Calculated properties

compound, system, method, remark, result
the reactant complex of the gas-phase protolysis Ti(CH3O)I3 + CH3OH → Ti(CH3O)2I2 + HI, singlet, r²SCAN-D4//ωB97X-D3(BJ), not checked against measurements, enthalpy relative to the separated reactants at 298 K -54.7 kJ/mol
"hydroxylated monoclinic HfO2(-111), with 2.3 terminal OH and 2.3 bridging OH per nm²", "C atom (bonded to H, O and 2 C; one of 4 alike) of intact adsorbed Ti(OiPr)4, coverage 0.57 per nm²", r²SCAN on r²SCAN+rVV10 geometries, -, "Bader charge on C in the ground state 0.53 e; Bader charge of C with the core hole (hole charge included) -0.53 e; number of electrons gained by the adsorbate on core-hole formation from Bader analysis, which overestimates the charge transfer 0.14; full span of initial-state C 1s XPS shifts within the set of like atoms (highest − lowest) 0.35 eV"